{"compound": "(110)-oriented P1 Pt1 Rh1 surface", "space_group": "F-43m", "method": "r2SCAN", "specific surface energy [J m⁻²]": 1.13}
{"compound": "Fe2Co4SiAs", "space_group": "P4/mmm", "method": "r2SCAN", "shear modulus [GPa]": 95, "Young's modulus of elasticity [GPa]": 245}
{"compound": "V3Ni13Zn2", "space_group": "Cmmm", "method": "r2SCAN", "bulk modulus [GPa]": 216}
{"compound": "kyanite (Al2SiO5)", "observed": "density = 3.6 g/cm³ (kyanite, from specific gravity)", "method": "r2SCAN", "ρ [g/cm^3]": 3.67, "E_hull (compound itself excluded from the hull) [meV/atom]": -6, "cohesive energy [eV atom⁻¹]": 6.46}
{"compound": "Hg4Te3S", "space_group": "P-4m2", "method": "r²SCAN+rVV10", "V/N [Å3/atom]": 32.3}
{"compound": "Ge2 La2 Si1 Sr1", "space_group": "Cmcm", "method": "r2SCAN", "computed band gap [eV]": 0.00}
{"compound": "K6 Mn1 S12 Sb5", "space_group": "C2", "method": "r²SCAN+rVV10", "remark": "the magnetic order is undecided", "site magnetic moment (max.) [μB]": 3.55, "μ_0M_s [T]": 0.07, "energy gain of the FM state over the most stable alternative spin configuration [meV per magnetic atom]": 0.0}
{"compound": "(2-11)-oriented Cd3 Na14 O20 Sb4 surface", "space_group": "P1", "method": "r2SCAN", "specific surface energy [J m⁻²]": 0.79}
{"compound": "Ba3 C11 O2", "space_group": "C2/m", "method": "r2SCAN", "V/N [Å3/atom]": 15.7}
{"compound": "YThAsO2", "space_group": "C2/m", "method": "r²SCAN+rVV10", "shear modulus [GPa]": 72, "Young's modulus of elasticity [GPa]": 183}
{"compound": "Co6 Cu3 Li1 O12", "space_group": "P-31m", "method": "r2SCAN", "Wulff-averaged surface energy [J m⁻²]": 0.68, "surface area fraction of the dominant form on the equilibrium crystal shape [%]": 60, "equilibrium morphology flatness": 3.26, "Wulff shape elongation": 1, "equilibrium crystal shape (ECS) sphericity Ψ": 0.72, "5 nm particle formation energy [eV atom⁻¹]": -1.144}
{"compound": "As2 Pd5 Pt3 Te14", "space_group": "P-3m1", "method": "r2SCAN", "V/N [Å3/atom]": 24.5}